PbSe12Sr3Zr4 (Pm) was studied in SevenNet-l3i5 (machine-learned potential), where its cell volume per atom equals 26.7 Å³ per atom.
YSc4 (I4/mmm) was studied in PET-OMAD-S (machine-learned potential), where its bulk elastic modulus equals 47 GPa.